Q: What does r²SCAN ΔSCF on r²SCAN+rVV10 geometries give for a surface Rh atom (bonded to 9 Rh, and to Cl and Al of the adsorbate; 0.1 Å above the adsorbate-free surface's top heavy atom) beside reacted AlMe2Cl (split into CH3AlCl (on Rh) and CH3 (on Rh)) on clean (111) surface of rhodium (θ = 1.01 nm⁻²) (remark: its lab check passed, but had no case like this; other products may be lower)?
A: The binding energy of the Rh 3d5/2 photoemission line (zero at the Fermi level, calibrated using one measured line) is 307.01 eV, the E$_{B}$(Rh 3d5/2) − E$_{B}$(substrate Rh 3d5/2) is -0.21 eV, the initial-state component of the Rh 3d5/2 binding energy shift with respect to the substrate line is -0.31 eV and the Rh 3d5/2 core-level shift from the substrate line (final-state part only) is 0.10 eV.